Task: estimate the PET-OMat-S (machine-learned potential) result for V2SeP (P-6m2).
Answer: polycrystalline shear modulus in the Voigt-Reuss-Hill approximation 91.64 GPa, Hill Young's modulus EH 224.5 GPa, elastic stiffness c11 201.2 GPa, elastic stiffness c12 68.52 GPa, elastic stiffness c13 113.9 GPa and elastic stiffness c33 264.7 GPa

Task: estimate the PBEsol result for Cu2InAlO4 (P-3m1).
Answer: polycrystalline shear modulus in the Voigt-Reuss-Hill approximation 49.76 GPa, Hill Young's modulus EH 134.7 GPa, elastic stiffness c11 207.2 GPa, elastic stiffness c12 90.23 GPa and elastic stiffness c13 107.0 GPa

Task: estimate the PBEsol result for ZnTe.
Answer: polycrystalline shear modulus in the Voigt-Reuss-Hill approximation 24.17 GPa, Hill Young's modulus EH 62.58 GPa, elastic stiffness c11 71.56 GPa, elastic stiffness c12 40.24 GPa and elastic stiffness c44 32.35 GPa
In the lab, ZnTe (F-43m) shows a shear modulus of 23.5 GPa, a Young's modulus of 61.1 GPa, a C11 of 71.3 GPa (cubic), a C12 of 40.9 GPa (cubic) and a C44 of 30.8 GPa (cubic).

Task: estimate the MACE-MPA-0 (machine-learned potential) result for damiaoite (PtIn₂).
Answer: polycrystalline shear modulus in the Voigt-Reuss-Hill approximation 27.47 GPa, Hill Young's modulus EH 74.08 GPa, elastic stiffness c11 109.4 GPa, elastic stiffness c12 67.56 GPa and elastic stiffness c44 32.94 GPa

Q: What does PET-OMat-S (machine-learned potential) give for In₃Ga₃Al₂P₈ (P3m1, No. 156)?
A: The polycrystalline shear modulus in the Voigt-Reuss-Hill approximation is 39.05 GPa, the Hill Young's modulus EH is 98.55 GPa, the elastic stiffness c11 is 122.6 GPa, the elastic stiffness c12 is 45.64 GPa, the elastic stiffness c13 is 34.07 GPa and the elastic stiffness c33 is 148.1 GPa.

Q: What does PET-MAD-S 1.6 (machine-learned potential) give for TiGe (Fm-3m, No. 225)?
A: The polycrystalline shear modulus in the Voigt-Reuss-Hill approximation is 43.63 GPa, the Hill Young's modulus EH is 115.4 GPa, the elastic stiffness c11 is 284.1 GPa, the elastic stiffness c12 is 20.83 GPa, the elastic stiffness c44 is 16.17 GPa and the polycrystalline Poisson's ratio ν (Hill average) is 0.323.

Q: What does PET-OMat-S (machine-learned potential) give for Ta₃NbP₄ (Pmm2, No. 25)?
A: The polycrystalline shear modulus in the Voigt-Reuss-Hill approximation is 123.9 GPa and the Hill Young's modulus EH is 307.0 GPa.

Task: estimate the MACE-MPA-0 (machine-learned potential) result for Cd₃MgS₂Se₂ (P3m1, No. 156).
Answer: polycrystalline shear modulus in the Voigt-Reuss-Hill approximation 15.06 GPa, Hill Young's modulus EH 40.73 GPa, elastic stiffness c11 66.81 GPa, elastic stiffness c12 39.22 GPa, elastic stiffness c13 30.87 GPa and elastic stiffness c33 77.66 GPa

Task: estimate the PET-MAD-S 1.6+D3(BJ) (machine-learned potential) result for Ga₂AlP₃ (I-4m2, No. 119).
Answer: polycrystalline shear modulus in the Voigt-Reuss-Hill approximation 49.30 GPa, Hill Young's modulus EH 123.1 GPa, elastic stiffness c11 157.4 GPa, elastic stiffness c12 27.71 GPa, elastic stiffness c13 59.90 GPa and elastic stiffness c33 126.3 GPa

Task: estimate the PET-OMAD-S (machine-learned potential) result for IrCu3Al8 (C222).
Answer: polycrystalline shear modulus in the Voigt-Reuss-Hill approximation 27.53 GPa, Hill Young's modulus EH 76.43 GPa, polycrystalline Poisson's ratio ν (Hill average) 0.388, longitudinal acoustic velocity (polycrystalline average) 5.179 km s⁻¹, vt (polycrystal) 2.215 km s⁻¹ and ΘD (elastic) 303.8 K

Task: estimate the PET-OMat-S (machine-learned potential) result for TiCoAg₂Al₂ (Amm2, No. 38) (remark: doubtful: it relaxed to a cell whose proportions differ from the given one's by over 8%).
Answer: polycrystalline shear modulus in the Voigt-Reuss-Hill approximation 34.53 GPa, Hill Young's modulus EH 94.01 GPa, polycrystalline Poisson's ratio ν (Hill average) 0.361, longitudinal acoustic velocity (polycrystalline average) 4.831 km s⁻¹, vt (polycrystal) 2.251 km s⁻¹ and ΘD (elastic) 304.1 K

Q: What does SevenNet-0 (machine-learned potential) give for In₂AlAs₂Sb (P3m1, No. 156)?
A: The polycrystalline shear modulus in the Voigt-Reuss-Hill approximation is 16.12 GPa, the Hill Young's modulus EH is 43.31 GPa, the elastic stiffness c11 is 68.57 GPa, the elastic stiffness c12 is 33.80 GPa, the elastic stiffness c13 is 33.43 GPa and the elastic stiffness c33 is 78.08 GPa.

Task: estimate the PET-OMAD-S (machine-learned potential) result for HfNb₂Mo₃N₆ (P-6m2, No. 187) (ordered P-6m2 structure with 17% unlike-atom pairs).
Answer: polycrystalline shear modulus in the Voigt-Reuss-Hill approximation 147.3 GPa, Hill Young's modulus EH 380.8 GPa, highest phonon frequency at q = 0 for the cell used in the calculation 645.1 cm-1, energy per atom referenced to the P3m1 atomic arrangement 0.103 meV per atom, polycrystalline Poisson's ratio ν (Hill average) 0.292 and longitudinal acoustic velocity (polycrystalline average) 7.106 km s⁻¹

Task: estimate the SevenNet-0 (machine-learned potential) result for Ag₅CuSn₂ (Pm, No. 6).
Answer: polycrystalline shear modulus in the Voigt-Reuss-Hill approximation 11.41 GPa and Hill Young's modulus EH 32.64 GPa

Task: estimate the PBE result for In₃PAs₂ (I-4m2, No. 119).
Answer: polycrystalline shear modulus in the Voigt-Reuss-Hill approximation 26.77 GPa, Hill Young's modulus EH 68.50 GPa, elastic stiffness c11 93.15 GPa, elastic stiffness c12 22.58 GPa, elastic stiffness c13 39.86 GPa and elastic stiffness c33 74.74 GPa

Q: What does LDA give for ZnSe?
A: The polycrystalline shear modulus in the Voigt-Reuss-Hill approximation is 31.22 GPa, the Hill Young's modulus EH is 81.81 GPa, the elastic stiffness c11 is 97.47 GPa, the elastic stiffness c12 is 58.90 GPa and the elastic stiffness c44 is 43.13 GPa.
Experiment gives it a shear modulus of 29.1 GPa, a Young's modulus of 71 GPa (polycrystal), a C11 of 82.6 GPa (298 K), a C12 of 52.4 GPa (zinc blende) and a C44 of 44.1 GPa (cubic ZnS structure).